First-principles data

NbPd (P4/nmm) by HSE -> DOS within ~0.4 eV of EF 0.602 states/eV per atom
PdPtSi (P4/nmm) by r²SCAN+rVV10 -> DOS within ~0.4 eV of EF 0.207 states/eV per atom
Y6Ga2CN (P4/mmm), 2 + 2 superlattice by MVS -> DOS within ~0.4 eV of EF 0.284 states/eV per atom
TiWRu6Al4 (Pmmm), 1 + 1 superlattice by optB88-vdW -> DOS within ~0.4 eV of EF 0.493 states/eV per atom
LiSmTeSe (R3m), 1 + 1 superlattice by MVS -> DOS within ~0.4 eV of EF 0.956 states/eV per atom, spin polarization around the Fermi energy 74.11 %, maximum local spin moment 5.110 μB
Mg4Ru2CuAg (P4/mmm), 2 + 2 superlattice by rev-vdW-DF2 -> DOS within ~0.4 eV of EF 0.508 states/eV per atom
ordered Zr0.5Ti0.5Si (Pmn2_1) by LAK -> DOS within ~0.4 eV of EF 0.326 states/eV per atom
CsRbCd2SbBi (Pma2), 2 + 2 superlattice by OFR2 (remark: doubtful: the k-mesh, or the interpolation on it, may be too coarse) -> DOS within ~0.4 eV of EF 0.137 states/eV per atom
Ba2CuO3 (Immm) by GGA-PBEsol -> DOS within ~0.4 eV of EF 0.123 states/eV per atom
NdGa2Sb (P4/mmm) by MS1 (remark: doubtful: the cells may be in different spin or electronic states, so their differences needn't come from the stated change) -> DOS within ~0.4 eV of EF 0.850 states/eV per atom, spin polarization around the Fermi energy 49.53 %, maximum local spin moment 2.894 μB
YCd3 (Fm-3m) by HSE -> DOS within ~0.4 eV of EF 0.287 states/eV per atom
ordered Zr2Si0.5Ge0.5 (P4/nbm), 1 + 1 superlattice by WC -> DOS within ~0.4 eV of EF 0.586 states/eV per atom
VWIr4 (P2/m), 1 + 1 superlattice by GGA-PBEsol -> DOS within ~0.4 eV of EF 0.899 states/eV per atom
PdPtTe2 (P-6m2), 2 + 2 superlattice by GGA-PBEsol -> DOS within ~0.4 eV of EF 0.528 states/eV per atom
Ni2GaSnAl (P2/m), 1 + 1 superlattice by r²SCAN-L -> DOS within ~0.4 eV of EF 0.254 states/eV per atom
HgGeBi2 (I-42d) by r²SCAN -> DOS within ~0.4 eV of EF 0.213 states/eV per atom
ordered TaMo1.5W1.5 (Pmmn), 2 + 2 superlattice by r²SCAN -> DOS within ~0.4 eV of EF 0.417 states/eV per atom
NbNi2 (Immm) by r²SCAN -> DOS within ~0.4 eV of EF 0.697 states/eV per atom
Zr8NiPtGa2 (P422) by GGA-PBEsol -> DOS within ~0.4 eV of EF 1.209 states/eV per atom
Y2NiRh (Pmma), 1 + 1 superlattice by r²SCAN -> DOS within ~0.4 eV of EF 0.502 states/eV per atom
V6PdPt (P-4m2), 2 + 2 superlattice by revTPSS -> DOS within ~0.4 eV of EF 1.251 states/eV per atom
LuTi2Ir2 (I4/mmm) by GGA-PBEsol -> DOS within ~0.4 eV of EF 0.844 states/eV per atom
AgSb (Pmma) by GGA-PBEsol -> DOS within ~0.4 eV of EF 0.404 states/eV per atom
Mn2C (I4/mcm) by r²SCAN (remark: doubtful: the average over energy may be far from the value at the Fermi level itself, and can even change the other way) -> DOS within ~0.4 eV of EF 0.880 states/eV per atom